DFT results

| Compound | Case | Method | Remark | Result |
|---|---|---|---|---|
| Ta-terminated rock-salt TaN(111) / CsCl-type NiAl(110) junction | written bottom/top, 11:8 surface unit cells matched, mismatch strain up to 1.8%, each crystal twisted by 8° from the previous one (close-packed rows) | r²SCAN + Landauer transport | this method missed its lab check on sharp joins of pure metals; an idealized interface | RA product 1.59 fΩ m²; ⟨R⟩ for electrons incident from the bottom TaN 74.8 %; R̄ for electrons incident from the upper NiAl 59.2 %; specific Landauer conductance (per unit area) 0.4209 ×10¹⁵ S/m² |
| asymmetric 44.4° grain boundary (1 -11 5)/(-1 -1 1) (Σ21) in CsCl-type NiAl | - | r2SCAN meta-GGA | - | interfacial excess volume per unit area 0.32 Å; smallest distance between two Al atoms 2.59 Å; shortest Al-Ni contact 2.27 Å; smallest distance between two Ni atoms 2.37 Å |